BiTeS2O (P4/nmm), neutral Te-on-Bi antisite, 40-atom cell; GGA-PBEsol; D(E) averaged from about 0.4 eV below to about 0.4 eV above EF: 0.180 states/eV per atom
rhombohedral intermetallic Fe7Ni (R-3m, rhombohedral), neutral Fe vacancy (VFe) (site 1 of 4), 32 atoms/cell; r²SCAN; D(E) averaged from about 0.4 eV below to about 0.4 eV above EF: 0.589 states/eV per atom; spin polarisation near the Fermi level: -53.67 %; net spin magnetisation per cell: 75.44 Bohr magnetons; maximum atom-resolved spin moment: 2.863 Bohr magnetons
YGaSe2 (R-3m), neutral Se-on-Ga antisite, 28-atom cell, from the pure elements; vdW-DF-cx (remark: doubtful: it includes the strain energy of another functional's geometry); E_f: 2.55 eV
TiF3 (Pm-3m), Zr substituting for Ti, 1 in 8; r2SCAN+rVV10; net spin magnetisation per cell: 8 Bohr magnetons; maximum atom-resolved spin moment: 0.940 Bohr magnetons
hexagonal intermetallic MgCu6Al (P-6m2, hexagonal), neutral Al on the Cu site (AlCu) (site 1 of 2), 24 atoms/cell; r²SCAN (remark: doubtful); D(E) averaged from about 0.4 eV below to about 0.4 eV above EF: 0.310 states/eV per atom
monoclinic LiPoO2Br (P2_1/m, monoclinic), (001) surface plane, 7.2 Å thick; PET-MAD-S 1.6 (machine-learned potential); γ_surf: 0.74 J/m^2
monoclinic ordered BaVNiAs0.5P1.5 (C2, monoclinic); r²SCAN; D(E) averaged from about 0.4 eV below to about 0.4 eV above EF: 0.444 states/eV per atom; spin polarisation near the Fermi level: 42.72 %; maximum atom-resolved spin moment: 1.405 Bohr magnetons; mixing enthalpy with respect to I-4m2 BaVNiP2 and I-4m2 BaVNiAs2: 1.878 meV/atom
Pd4Ni5 (I4/mmm); vdW-DF-cx; net spin moment: 0.52 μ_B/atom
tetragonal YCo2Si2 (yttrium cobalt silicide) (I4/mmm, tetragonal); vdW-DF3-opt2; D(E) averaged from about 0.2 eV below to about 0.2 eV above EF: 0.570 states/eV per atom
Ga8P7As (Fmm2); r²SCAN; unit-cell parameter a: 7.753 angstrom; b: 15.49 angstrom; unit-cell edge length c: 10.95 angstrom
Hf2AlN (R-3m), (11-20) surface, 9.5 Å film; SOGGA (remark: doubtful: it includes the strain energy of another functional's geometry); γ_surf: 2.24 J/m^2
hexagonal intermetallic Zr5Pb3 (P6_3/mcm, hexagonal), neutral Pb on the Zr site (PbZr) (5-fold site), Pb-rich environment, 32 atoms per supercell; HSE (remark: doubtful: it includes the strain energy of another functional's geometry); E_f: 1.45 eV
trigonal Ti5NbC2N4 (P3m1, trigonal), neutral N vacancy (VN) (site 2 of 4), 48 atoms/cell; GGA-PBEsol; D(E) averaged from about 0.4 eV below to about 0.4 eV above EF: 0.344 states/eV per atom
orthorhombic ordered InAs0.8Sb0.2 (Imm2, orthorhombic), (100) surface plane, 4.4 Å thick; r²SCAN; ionisation energy: 5.26 eV
rhombohedral Co3AgPd2Sb6 (cobalt silver palladium antimonide) (R-3, rhombohedral); PET-OMat-S (machine-learned potential); bulk modulus: 97 GPa
monoclinic BiRhBr6 (bismuth rhodium bromide) (C2, monoclinic), two-dimensional structure, 1-layer slab; TM; ionisation energy: 6.41 eV
ordered MoTe1.5Se0.5, two-dimensional structure; HSE; computed Eg: 1.66 eV
Sr3Al2O6 (I4/mmm), (101) surface, 11.0 Å film; HSE; conduction band minimum below the vacuum level: 1.69 eV
monoclinic KNa2PO3S (Cm, monoclinic), neutral S on the P site (SP), 32 atoms/cell; GGA-PBEsol; computed energy of the lowest unoccupied state relative to the highest occupied state: 0.558 eV
monoclinic ordered InCl0.6I0.4 (C2/m, monoclinic), (010) surface plane, 7.2 Å thick; HSE (remark: doubtful: the cell's symmetry or starting geometry may have kept it from a lower structure); γ_surf: 0.10 J/m^2
Nb3Ti5C8 (R3m), Sc substituting for Ti (site 4 of 5), 20% Sc; r²SCAN; D(E) averaged from about 0.4 eV below to about 0.4 eV above EF: 0.242 states/eV per atom
hexagonal intermetallic Au2Cu3In (P-62m, hexagonal), (10-10) surface plane, 4.2 Å thick; r2SCAN+SOC (remark: doubtful); D(E) averaged from about 0.2 eV below to about 0.2 eV above EF: 0.276 states/eV per atom
titanite-type CaGe2O5 (C2/c), Ni substituting for Ge (6-fold site), 1 in 8; DD-r2SCANH; computed largest energy gap near the Fermi level: 3.800 eV; computed energy of the lowest unoccupied state relative to the highest occupied state: 3.800 eV
YIn6, (100) film, about 10 Å thick, with Sn for the outermost In; r²SCAN; E_vac − EF: 4.31 eV
hexagonal Hf4SnAsN2 (P-6m2, hexagonal), Zr-for-Hf substitution (ZrHf) (site 2 of 2), site fraction 1/16; r²SCAN (remark: doubtful); D(E) averaged from about 0.4 eV below to about 0.4 eV above EF: 0.361 states/eV per atom
Rb5AgO2Te (P4/mmm); HSE; computed largest energy gap near the Fermi level: 2.387 eV; computed energy of the lowest unoccupied state relative to the highest occupied state: 2.387 eV
NbW8 (I4/mmm), (100) surface, 19.0 Å film; HSE (remark: doubtful: it includes the strain energy of another functional's geometry); γ_surf: 4.59 J/m^2
BiAlTe3 (P21/m), (010) surface, 4.1 Å film; MS0; conduction band minimum below the vacuum level: 3.66 eV
cubic AuZnGe (gold zinc germanide) (F-43m, cubic), Ag-for-Au substitution (AgAu), site fraction 1/8; r²SCAN; substitutional energy: 0.85 eV
W2MnB2 (P4/mbm), Re substituting for Mn, 1 in 6; r²SCAN (remark: not the ground state); D(E) averaged from about 0.4 eV below to about 0.4 eV above EF: 0.369 states/eV per atom; spin polarisation near the Fermi level: -7.03 %; net spin magnetisation per cell: 11.89 Bohr magnetons; maximum atom-resolved spin moment: 2.485 Bohr magnetons
AsP3 (Pm), sheet, 3 layers; HSE12 (remark: doubtful); conduction band minimum below the vacuum level: 3.84 eV
tetragonal MgAg2TiSe4 (magnesium silver titanium selenide) (I-4, tetragonal); HISS; computed lowest direct band-gap energy E_dir: 2.779 eV